Calculated properties

Compound; Case; Theory; Remark; Result
bare amorphous Al2O3; "surface Al atom (bonded to 5 O, and to O of the adsorbate; 0.9 Å below the adsorbate-free surface's top heavy atom) beside intact adsorbed acetylacetone (enol), coverage 0.90 per nm²"; r²SCAN on r²SCAN+rVV10 geometries; "one small patch, and a learned potential made the glass; at best metastable, as a reacted form is lower"; "ground-state QTAIM charge of Al 2.52 e; Bader charge on Al in the core-hole state, including the charge of the hole 2.99 e"
AlN; defect pair of substitutional Li on the Al site and substitutional O on the N site (LiAl–ON), charge -1; r2SCAN; -; "Al Bader charge (mean of 3 atoms, 2.4 Å from defect centre) 2.41 e; N Bader charge (mean of 3 atoms, 2.5 Å from defect centre) -2.35 e; Al Bader charge (mean of 2 atoms, 3.3 Å from defect centre) 2.40 e; N Bader charge (mean of 2 atoms, 3.6 Å from defect centre) -2.40 e; Al Bader charge (mean of 2 atoms, 3.7 Å from defect centre) 2.40 e; N Bader charge (mean of 2 atoms, 3.9 Å from defect centre) -2.40 e"